First-principles data

Compound  Space group  Case  Method  Remark  Result
bare Ru(0001)  -  band of the C-O stretch of O bonded to C and Ru (the lower in wavenumber of 2 such; one mode per cell) at the reacting site after the step W(CO)6 → W(CO)5* + CO*, 1.0 nm² cell  rev-vdW-DF2  such values missed their lab check in r2SCAN+rVV10; the product may have lower forms  harm. freq. 1469 cm⁻¹
Si(100)-(2×1), with one H on each dimer atom  -  band of the skeletal bend at C bonded to three C and N (mixed with the rock of CH3 bonded to C; skeletal bend at Mo bonded to three N and Si; the higher in wavenumber of 2 such; one mode per cell) at the reacting site after the step Si-H* + Mo(NtBu)2(NMe2)2 → Si-Mo(NtBu)2(NMe2)* + HNMe2, 1.2 nm² cell  r2SCAN+rVV10  the product may have lower forms  harm. freq. 467 cm⁻¹; harmonic wavenumber after deuteration (H → D) 415 cm⁻¹
pristine β-Ga2O3(010)  -  band of the umbrella of CH3 bonded to Si (3 modes per cell) at the reacting site after the step SiMe3(NMe2) → SiMe3* + NMe2*, 1.4 nm² cell  r2SCAN+rVV10  such values missed their lab check in r2SCAN+rVV10; the product may have lower forms  harmonic vibrational frequency (intensity-weighted average) 1264 cm⁻¹; harmonic wavenumber after deuteration (H → D) 1004 cm⁻¹
a-InGaZnO4 with 6.9 surface OH sites per nm²  -  band of the In-O stretch of O bonded to Al, Ga and In (mixed with the bend of OH bonded to Al and In; one mode per cell) at the reacting site before the step O-H* + O-AlMe2* → (O)2AlMe* + CH4 (earlier: AlMe3 monomer binds at O-H and loses Me as CH4), 1.2 nm² cell  r2SCAN+rVV10  such values missed their lab check in r2SCAN+rVV10; one small patch, and a learned potential made the glass; noisy force constants; less sure, as it couples to atoms that were held  harm. freq. 385 cm⁻¹
wurtzite beryllium monoxide  -  hydrogen–fluorine complex (H_i–F_O), charge -2, Cs symmetry, local vibrational mode: the highest of 3  RPBE at r2SCAN's lattice  -  harmonic wavenumber for a supercell of 104 lattice sites with single-k-point sampling 2040 cm⁻¹
2H-molybdenum(IV) sulfide  No. 194  carbon–carbon complex (CS–CS), 2H polytype, at the measured lattice, charge -2, D3h symmetry, local vibrational mode: the 3rd highest of 4, shared by the defect's C and C, 2-fold degenerate  PBEsol  -  harm. freq. 680 cm⁻¹
OH-terminated α-cristobalite SiO2(101) with 4.9 single Si-OH groups per nm²  -  band of the N-H stretch of NH bonded to Hf and N (one mode per cell) at the reacting site after the step O-HfCl3* + Me2NNH2 → O-HfCl2(NHNMe2)* + HCl (earlier: HfCl4 binds at O-H and loses Cl as HCl), 1.6 nm² cell  rev-vdW-DF2  such values missed their lab check in r2SCAN+rVV10; the product may have lower forms  harm. freq. 3377 cm⁻¹
zinc monoxide (ZnO)  -  silicon–nitrogen complex (SiZn–NO), charge +1, Cs symmetry, local vibrational mode: the 5th highest of 10  r2SCAN  its lab check passed, but had no case like this; may lie within the host's longitudinal optical band  harm. freq. 593 cm⁻¹; harmonic LVM frequency ω with ³⁰Si instead of ²⁸Si as the defect Si atom 593 cm⁻¹
fully H-covered Ge(111) surface (one terminal H per first-layer Ge)  -  band of the Ge-H stretch of GeH bonded to three Ge (4 modes per cell) at the reacting site after the step Ge-H* + MoO2Cl2 → Ge-MoO2Cl* + HCl, 1.2 nm² cell  PBEsol  the product may have lower forms  harmonic vibrational frequency (intensity-weighted average) 2007 cm⁻¹
bare Mo(110) surface  -  band of the symmetric Mo-C stretch of CH2 bonded to C and three Mo (mixed with the skeletal bend at CH2 bonded to C and three Mo; skeletal bend at Mo bonded to C and 10 Mo; one mode per cell) at the reacting site after the step ZnEt2 → ZnEt* + Et*, 1.1 nm² cell  PBEsol  such values missed their lab check in r2SCAN+rVV10; the product may have lower forms  harm. freq. 462 cm⁻¹
HfO2(-111) (monoclinic, hydroxylated, terminal OH 2.3/nm², bridging OH 2.3/nm²)  -  band of the torsion of OH bonded to Hf (mixed with the Hf-O stretch of OH bonded to Hf; one mode per cell) at the reacting site before the step O-H* + AlEt3 → O-AlEt2* + C2H6, 1.3 nm² cell  r2SCAN+rVV10  such values missed their lab check in r2SCAN+rVV10  harm. freq. 533 cm⁻¹
4H-carborundum  -  phosphorus–chlorine complex (PC–ClC), 4H polytype, charge 0, Cs symmetry, local vibrational mode: the highest of 3, mainly a stretch of Si-P, in a phonon gap  RPBE at r2SCAN's lattice  its lab check passed, but had no case like this  harm. freq. 674 cm⁻¹
bare W(110) surface  -  band of the rock of CH2 bonded to C and Ru (mixed with the rock of CH3 bonded to C; twist of CH2 bonded to C and Ru; the lower in wavenumber of 2 such; one mode per cell) at the reacting site after the step Ru(dmbd)(CO)3 → Ru(dmbd)(CO)2* + CO* (dmbd = 2,3-dimethylbutadiene), 1.1 nm² cell  r2SCAN+rVV10  such values missed their lab check in r2SCAN+rVV10; the product may have lower forms  harm. freq. 993 cm⁻¹; harmonic wavenumber after deuteration (H → D) 763 cm⁻¹
hydroxylated α-Al2O3(0001) slab bearing 15.3 bridging OH per square nanometer of surface  -  band of the Al-O stretch of OH bonded to two Al (mixed with the bend of OH bonded to two Al; 2 modes per cell) at the reacting site after the step Ru(dmbd)(CO)3 → Ru(dmbd)(CO)2* + CO (dmbd = 2,3-dimethylbutadiene), 1.4 nm² cell  r2SCAN+rVV10  such values missed their lab check in r2SCAN+rVV10; the product may have lower forms; less sure, as it couples to atoms that were held  harmonic vibrational frequency (intensity-weighted average) 655 cm⁻¹
hexagonal La2O3  P-3m1  Al on La's site next to a vacancy of O, charge +1, at a 6-fold site of O, C1 but nearly Cs symmetry, local vibrational mode: the highest of 4  HSE06 at r2SCAN's lattice  its lab check passed, but had no case like this  harm. freq. 668 cm⁻¹
diamond (carbon)  -  hydrogen–carbon complex (H_i–C_i), charge 0, Cs symmetry, local vibrational mode: the highest of 7, mainly a stretch of C-H  r2SCAN  -  harm. freq. 3793 cm⁻¹; ω_harm (defect H → D) 2768 cm⁻¹; harmonic LVM frequency (defect carbon as ¹³C instead of ¹²C) 3784 cm⁻¹